{"formula": "LaAg2CuF8", "sg": "P-1", "xc": "DFT-r2SCAN", "elastic stiffness constant C45 [GPa]": -6.9, "elastic stiffness constant C46 [GPa]": -3.5, "elastic stiffness constant C56 [GPa]": 0.7}
{"formula": "Na2ScInS4", "sg": "No. 10", "xc": "DFT-HSE06", "computed min. direct gap [eV]": 2.67, "computed band gap in the presence of spin-orbit coupling [eV]": 2.32}